Computed values

Boltzmann equation in the hybrid HSE06 gives ordered Cd0.75Zn0.25Se in P-43m (temperature: 300) an orientationally averaged κ_ph at room temperature from the BTE with HSE06 force constants of 6.88 W m-1 K-1, a phonon thermal conductivity κ_ph in the direction where it is lowest, from the Boltzmann equation with HSE06 at room temperature of 6.88 W m-1 K-1, a κ_L anisotropy (max/min) at room temperature from the HSE06 phonon BTE of 1.00 and a mean relative phonon linewidth at room temperature (BTE, HSE06) of 2.11 %.